Simulation summary

We ran PET-OMat-S (machine-learned potential) on a Mg atom occupying an In lattice site (Mg$_{\mathrm{In}}$) (site 2 of 2) in GaIn$_{3}$P$_{4}$ [Pmm2] (+1.5% biaxial strain in the (001) plane, 1/12 doping) and found that its substitution energy is -0.24 eV. We ran BLYP on a neutral vacancy on the Si sublattice (V$_{\mathrm{Si}}$) in FeB-type LaSi [Pnma] (supercell of 32 atoms, under silicon-rich conditions) (remark: doubtful: it includes the strain energy of another functional's geometry) and found that its defect formation energy is 1.45 eV. We ran PBEsol+U on SnTiO$_{4}$(100) [Pmn2$_{1}$] (slab thickness = 9.2 Å) (remark: doubtful: it includes the strain energy of another functional's geometry) and found that its surface energy is 1.75 J/m2. When InAuSeTe(11$\bar{2}$0) [R3m] (slab thickness = 4.5 Å) is calculated with DFT (PBE), the ionization energy is 5.60 eV.